Al in Fm-3m, randomly placed Ni atoms on Al sites, 12.0 per 100 lattice sites; GGA-PBEsol; typical spacing from one nickel atom to the closest other nickel atom 3.04 Å; typical nearest-neighbor distance from Ni to Al 2.59 Å; typical spacing from one aluminum atom to the closest other aluminum atom 2.70 Å